{"compound": "reaction H2* + Cl* → HCl* + H* on Si-terminated hexagonal MoSi2(10-11)", "method": "harmonic transition-state theory on optB88-vdW//rev-vdW-DF2", "remark": "the same calculation in rev-vdW-DF2 missed its lab check on barriers; the surface itself rearranges", "log₁₀(k_1/s⁻¹), forward step, per site with θ = 1 for each adsorbed reactant, T = 200 °C": -3.0, "log₁₀(k_1/s⁻¹), forward step, per site with θ = 1 for each adsorbed reactant, T = 300 °C": -0.9, "log₁₀(k_1/s⁻¹), forward step, per site with θ = 1 for each adsorbed reactant, T = 400 °C": 0.6, "log10 of the reverse rate constant in s⁻¹ at 300 °C, per site at unit coverages": 7.2}